Computed values

strontium yttrium oxide (SrY2O4) (Pnma, #62), conduction electrons / r2SCAN+SOC / Seebeck coefficient at 300 K (doping 1e+18 per cm³) -473 μV/K / Seebeck coefficient at 300 K (doping 1e+19 per cm³) -278 μV/K / Seebeck coefficient at 300 K (doping 1e+20 per cm³) -111 μV/K / Seebeck coefficient at 300 K (doping 1e+21 per cm³) -26 μV/K
SrBiO2(NO3) (Cm), holes / HSE06+SOC / Seebeck coefficient at 300 K (doping 1e+18 per cm³) 596 μV/K / Seebeck coefficient at 300 K (doping 1e+19 per cm³) 398 μV/K / Seebeck coefficient at 300 K (doping 1e+20 per cm³) 207 μV/K / Seebeck coefficient at 300 K (doping 1e+21 per cm³) 65 μV/K
holmium niobium oxide (HoNbO4) (C2/c, #15), p-type conduction / DFT-HSE06 / Seebeck coefficient at 300 K (doping 1e+18 per cm³) 614 μV/K / Seebeck coefficient at 300 K (doping 1e+19 per cm³) 416 μV/K / Seebeck coefficient at 300 K (doping 1e+20 per cm³) 227 μV/K / Seebeck coefficient at 300 K (doping 1e+21 per cm³) 96 μV/K
ordered CdSe0.25S0.75 (R3m, #160), conduction electrons / r2SCAN+SOC / Seebeck coefficient at 300 K (doping 1e+18 per cm³) -246 μV/K / Seebeck coefficient at 300 K (doping 1e+19 per cm³) -90 μV/K / Seebeck coefficient at 300 K (doping 1e+20 per cm³) -24 μV/K